Calculated properties

Q: What does r2SCAN give for an In atom (neighbours O at 2.00, 2.18, 2.21 and 2.22 Å; nearest metal In at 3.03 Å; 2.19 Å from the defect) with the most spin in its sphere at an O vacancy (charge +1; the missing O was bonded to 2 In and 2 Zn; nearest metals In at 2.2 Å, Zn at 2.4 Å, In at 2.5 Å, Zn at 2.6 Å and Ga at 3.7 Å) in amorphous InGaZnO4 of low density (5.24 g/cm³) (remark: not checked against measurements; a learned potential made the glass; this method's Ga and In couplings were 30 to 70% too small in two measured radicals; the isotropic part lacks core polarization; this form is never the stable one in HSE06)?
A: The isotropic ¹¹⁵In HFCC is 2370 MHz, the ¹¹⁵In hyperfine interaction along the principal axis of weakest coupling is 2310 MHz, the ¹¹⁵In hyperfine interaction along the principal axis of second-strongest coupling is 2315 MHz and the largest-magnitude eigenvalue of the In-115 hyperfine matrix is 2485 MHz.